Simulation summary

With r2SCAN meta-GGA, we obtain for Ta5NbC2N4 (Cm) a density of electronic states g(E) within roughly 0.4 eV on either side of the Fermi level of 0.211 states/eV per atom.
With DFT (PBE), we obtain for Ga3Te4 (Fd-3m) a density of electronic states g(E) within roughly 0.4 eV on either side of the Fermi level of 0.325 states/eV per atom.